First-principles data

crystal & case & method & remark & result \\
\hline
amorphous In-Ga-Zn oxide (In:Ga:Zn = 4:2:3) & In atom (bonded to 5 O; 3.74 Å from the defect) at interstitial H (charge -1; as H on metal; nearest metals In at 1.7 Å, In at 2.4 Å, In at 3.1 Å, Zn at 3.3 Å and Zn at 3.6 Å) & r2SCAN meta-GGA & such values missed their lab check, which had only other elements; a learned potential made the glass; usually not the lowest form at this charge & ¹¹⁵In quadrupolar coupling constant C_Q 109 MHz; electric-field-gradient (EFG) asymmetry η 0.33 \\
amorphous In-Ga-Zn oxide (In:Ga:Zn = 2:1:3) & In atom (bonded to 5 O; 3.52 Å from the defect) at an O vacancy (charge +2; the missing O was bonded to 2 In and 2 Zn; nearest metals Zn at 2.5 Å, Zn at 2.5 Å, In at 2.5 Å, In at 3.0 Å and Zn at 3.1 Å) & HSE06 on r2SCAN geometries & such values missed their lab check, which had only other elements; a learned potential made the glass & ¹¹⁵In quadrupolar coupling constant C_Q -169 MHz \\
a-InGaZnO$_{4}$ (low density, 5.24 g/cc) & In atom (bonded to 5 O at 2.01 to 2.23 Å), quenched structure 3, no defects & r2SCAN meta-GGA & such values missed their lab check, which had only other elements; a learned potential made the glass & ¹¹⁵In quadrupolar coupling constant C_Q -351 MHz; electric-field-gradient (EFG) asymmetry η 0.73 \\
amorphous In-Ga oxide (In:Ga = 3:1) & In atom (bonded to 6 O at 2.04 to 2.36 Å), defect-free, quenched sample 1 & HSE06 on r2SCAN geometries & such values missed their lab check, which had only other elements; a learned potential made the glass & ¹¹⁵In quadrupolar coupling constant C_Q -337 MHz \\
amorphous In-Zn oxide (In:Zn = 1:5) & In atom (with a share of the trapped electrons; neighbours O at 2.13, 2.14, 2.17 and 2.20 Å; nearest metal Zn at 2.68 Å; 2.29 Å from the defect) at an O vacancy (charge 0; the missing O was bonded to 1 In and 4 Zn; nearest metals Zn at 1.7 Å, Zn at 1.7 Å, In at 2.3 Å, Zn at 2.3 Å and Zn at 2.4 Å) & HSE06 on r2SCAN geometries & such values missed their lab check, which had only other elements; a learned potential made the glass; it may ionize in a larger cell & ¹¹⁵In quadrupolar coupling constant C_Q 138 MHz; electric-field-gradient (EFG) asymmetry η 0.82 \\
a-In–Ga–Zn–O with cation ratio In:Ga:Zn = 10:1:1 & In atom (with a share of the trapped electrons; neighbours O at 2.18, 2.22, 2.24, 2.30 and 2.63 Å; nearest metal In at 3.15 Å; 1.86 Å from the defect) at an O vacancy (charge 0; the missing O was bonded to 2 In and 1 Zn; nearest metals In at 1.7 Å, In at 1.9 Å, Zn at 2.1 Å, In at 3.4 Å and In at 3.5 Å) & HSE06 on r2SCAN geometries & such values missed their lab check, which had only other elements; a learned potential made the glass; it may ionize in a larger cell & ¹¹⁵In quadrupolar coupling constant C_Q -110 MHz; electric-field-gradient (EFG) asymmetry η 0.72 \\
amorphous In2O3 & In atom (bonded to 5 O at 2.09 to 2.19 Å), defect-free, quenched sample 2 & r2SCAN with semicore states & such values missed their lab check, which had only other elements; a learned potential made the glass; the sign means little, as η is near 1 & ¹¹⁵In quadrupolar coupling constant C_Q 163 MHz \\
a-In–Ga–Zn–O with cation ratio In:Ga:Zn = 5:1:3 & In atom (neighbours O at 2.09, 2.10, 2.13 and 2.25 Å; H at 1.87 Å; nearest metal Ga at 2.99 Å; 1.87 Å from the defect) at an O vacancy holding two H (charge +2; as one H on metal and a hydroxyl; the missing O was bonded to 3 In and 1 Zn; nearest metals In at 2.1 Å, In at 2.1 Å, In at 2.6 Å, Zn at 2.7 Å and In at 3.6 Å) & LAK on r2SCAN geometries & such values missed their lab check, which had only other elements; a learned potential made the glass; includes a lasting rearrangement of the glass & ¹¹⁵In quadrupolar coupling constant C_Q -159 MHz; electric-field-gradient (EFG) asymmetry η 0.52 \\
a-InZnO (In:Zn = 1:3) & In atom (bonded to 5 O; 3.32 Å from the defect) at interstitial H (charge -1; as a hydroxyl; nearest metals Zn at 2.2 Å, Zn at 2.3 Å, Zn at 2.4 Å, Zn at 2.6 Å and In at 2.8 Å) & HSE06 on r2SCAN geometries & such values missed their lab check, which had only other elements; a learned potential made the glass; it may ionize in a larger cell; metals trap two of the electrons, and in HSE06 such forms are almost never as stable as charge +1 & ¹¹⁵In quadrupolar coupling constant C_Q -107 MHz \\
amorphous In-Ga-Zn oxide (In:Ga:Zn = 5:1:6) & In atom (bonded to 6 O at 2.14 to 2.26 Å), defect-free, quenched sample 4 & LAK on r2SCAN geometries & such values missed their lab check, which had only other elements; a learned potential made the glass & ¹¹⁵In quadrupolar coupling constant C_Q 127 MHz \\
a-In–Ga–Zn–O with cation ratio In:Ga:Zn = 3:1:2 & In atom (bonded to 5 O; 2.17 Å from the defect) at an O vacancy (charge +2; the missing O was bonded to 2 In and 1 Ga; nearest metals In at 2.2 Å, In at 2.5 Å, Ga at 3.0 Å, Ga at 3.1 Å and In at 3.3 Å) & HSE06 on r2SCAN geometries & such values missed their lab check, which had only other elements; a learned potential made the glass; includes a lasting rearrangement of the glass & ¹¹⁵In quadrupolar coupling constant C_Q -363 MHz \\
amorphous In-Zn oxide (In:Zn = 1:2) & In atom (bonded to 4 O; 3.23 Å from the defect) at interstitial H (charge +1; as a hydroxyl; nearest metals Zn at 2.4 Å, Zn at 2.6 Å, Zn at 2.6 Å, In at 2.7 Å and In at 2.8 Å) & r2SCAN meta-GGA & such values missed their lab check, which had only other elements; a learned potential made the glass & ¹¹⁵In quadrupolar coupling constant C_Q 187 MHz; electric-field-gradient (EFG) asymmetry η 0.64 \\
a-In–Ga–Zn–O with cation ratio In:Ga:Zn = 2:1:1 & In atom (neighbours O at 1.97, 2.04, 2.07 and 2.23 Å; nearest metal In at 3.16 Å; 2.47 Å from the defect) at an O vacancy (charge +2; the missing O was bonded to 2 In and 1 Zn; nearest metals In at 2.5 Å, In at 2.5 Å, Zn at 2.6 Å, Ga at 2.7 Å and Ga at 3.4 Å) & LAK on r2SCAN geometries & such values missed their lab check, which had only other elements; a learned potential made the glass & ¹¹⁵In quadrupolar coupling constant C_Q 459 MHz; electric-field-gradient (EFG) asymmetry η 0.88 \\
amorphous In-Ga-Zn oxide (In:Ga:Zn = 2:3:1) & In atom (bonded to 5 O; 3.90 Å from the defect) at an O vacancy holding two H (charge 0; as two H on metals; the missing O was bonded to 1 In and 2 Ga; nearest metals Ga at 1.8 Å, In at 2.1 Å, Ga at 2.5 Å, Zn at 3.3 Å and Ga at 3.4 Å) & HSE06 on r2SCAN geometries & such values missed their lab check, which had only other elements; a learned potential made the glass & ¹¹⁵In quadrupolar coupling constant C_Q 225 MHz \\
amorphous In-Ga-Zn oxide (In:Ga:Zn = 2:1:2) & In atom (bonded to 6 O; 2.88 Å from the defect) at interstitial H (charge -1; as a hydroxyl; nearest metals Ga at 2.3 Å, In at 2.4 Å, In at 2.6 Å, Zn at 2.7 Å and In at 2.9 Å) & HSE06 on r2SCAN geometries & such values missed their lab check, which had only other elements; a learned potential made the glass; metals trap two of the electrons, and in HSE06 such forms are almost never as stable as charge +1 & ¹¹⁵In quadrupolar coupling constant C_Q 161 MHz \\
a-InZnO (In:Zn = 1:1) & In atom (bonded to 6 O at 2.15 to 2.23 Å), quenched structure 3, no defects & HSE06 on r2SCAN geometries & such values missed their lab check, which had only other elements; a learned potential made the glass & ¹¹⁵In quadrupolar coupling constant C_Q -114 MHz \\
a-In–Ga–Zn–O with cation ratio In:Ga:Zn = 4:1:1 & In atom (bonded to 5 O; 2.72 Å from the defect) at an O vacancy holding two H (charge +2; as one H on metal and a hydroxyl; the missing O was bonded to 3 In and 1 Zn; nearest metals Zn at 1.9 Å, In at 2.1 Å, In at 2.2 Å, In at 2.4 Å and In at 3.6 Å) & LAK on r2SCAN geometries & such values missed their lab check, which had only other elements; a learned potential made the glass & ¹¹⁵In quadrupolar coupling constant C_Q 315 MHz \\